TiNb$_{2}$C (100) (Cmmm, orthorhombic) by r²SCAN+rVV10 → specific surface energy 2.52 J m⁻²